Co3Zn [P4/mmm] was studied in SCAN+rVV10, where its DOS within ~0.2 eV of E_F equals 0.490 states/eV per atom, its average electron speed at the Fermi level equals 4.663 10⁵ m/s, its spin polarisation near the Fermi level equals -47.14 % and its largest on-site spin moment equals 1.871 μB.
Within r2SCAN, Ti6O [P-31m] (uniaxial [0001] strain of +1.2%) is found to have a DOS within ~0.2 eV of E_F of 0.710 states/eV per atom, an E(ε) − E(0) of 1.818 meV atom⁻¹ and a uniaxial normal stress (compression negative) of 2.947 GPa.
MgHf2Ir [Fm-3m] was studied in r2SCAN, where its DOS within ~0.2 eV of E_F equals 0.858 states/eV per atom, its average electron speed at the Fermi level equals 2.698 10⁵ m/s, its free-carrier plasma energy averaged over all directions equals 3.423 eV and its directionally averaged resistivity–mean free path product equals 12.69 10⁻¹⁶ Ω m².
Within LAK, Co3Ge [Pm-3m] is found to have a DOS within ~0.2 eV of E_F of 1.079 states/eV per atom, an average electron speed at the Fermi level of 3.074 10⁵ m/s, a spin polarisation near the Fermi level of -72.43 % and a largest on-site spin moment of 1.990 μB.
Within SCAN, TiIrCu2 [P4/mmm] is found to have a DOS within ~0.2 eV of E_F of 0.789 states/eV per atom and an average electron speed at the Fermi level of 2.956 10⁵ m/s.
Zr2TaIr [P42/mmc] (on the lattice of Ti2TaIr) was studied in PBEsol, where its DOS within ~0.2 eV of E_F equals 0.749 states/eV per atom.
Within TM, CrGa2Se4 [P-3m1] is found to have a DOS within ~0.2 eV of E_F of 0.451 states/eV per atom, a spin polarisation near the Fermi level of 64.66 % and a largest on-site spin moment of 3.514 μB.
NiCuZnAl [P4mm] was studied in PBEsol, where its DOS within ~0.2 eV of E_F equals 0.339 states/eV per atom, its average electron speed at the Fermi level equals 8.081 10⁵ m/s, its polycrystalline shear modulus in the Voigt-Reuss-Hill approximation equals 53.55 GPa, its Young's modulus (Voigt–Reuss–Hill average) equals 143.7 GPa, its elastic stiffness constant C11 equals 175.5 GPa and its elastic stiffness constant C12 equals 143.3 GPa.
ZrNb3N4 [I4/mmm] was studied in SG4, where its DOS within ~0.2 eV of E_F equals 0.465 states/eV per atom.
Within HSE06+D3(BJ), Zr3Te2 [I4/mmm] is found to have a DOS within ~0.2 eV of E_F of 0.327 states/eV per atom.
Within OFR2, SnGe3 [P-4m2] is found to have a DOS within ~0.2 eV of E_F of 0.037 states/eV per atom.
ZrTiCSe [P-6m2] was studied in WC, where its DOS within ~0.2 eV of E_F equals 0.256 states/eV per atom.